First-principles data

We ran DFT-HSE06 on CMoN2Nb2 in #38 and found that its volume is 11 Å³/atom.
We ran MEAM (force field) on Mn3Fe5 in R32 and found that its shear modulus (Hill average) is 68.79 GPa, its Young's modulus (Hill average) is 179.1 GPa, its highest zone-centre vibration of the computed cell is 292.9 cm⁻¹, its Poisson's ratio (Hill average) is 0.301, its longitudinal speed of sound in a polycrystal is 5.665 km/s and its transverse speed of sound in a polycrystal is 3.020 km/s.
When Ag<sub>8</sub>CuNi in Cmmm, orthorhombic is calculated with DFT-PBEsol, the density is 10.57 g/cm³, the mean distance to the nearest neighbour is 2.718 Å, the mean distance from Cu to its 12 nearest neighbours is 2.708 Å and the mean distance from Ni to its 12 nearest neighbours is 2.708 Å.
When BaNi<sub>3</sub>Zn<sub>2</sub> in P6/mmm, hexagonal is calculated with HSE12s, the calculated band gap is 0.0 eV.
When TiSiC<sub>2</sub> in P3m1, trigonal (pressure: 3 GPa) is calculated with DFT-r2SCAN, the volume is 11 Å³/atom.
When Pt<sub>2</sub>AgGa<sub>2</sub> in P-3m1, trigonal is calculated with HISS, the lowest optical phonon at the zone centre (negative if imaginary) is 73.48 cm⁻¹.
We ran DFT-PBEsol on CsAuZnSe<sub>2</sub> in Cmme, orthorhombic and found that its lowest optical phonon at the zone centre (negative if imaginary) is 38.33 cm⁻¹, its mean electronic relative permittivity is 6.288 and its long-wavelength refractive index (mean over directions) is 2.507.
When Sr<sub>2</sub>AgAuO<sub>4</sub> in C2/m, monoclinic (-0.5% (100) biaxial strain) is calculated with PET-OMat-S (machine-learned potential), the volume is 16 Å³/atom.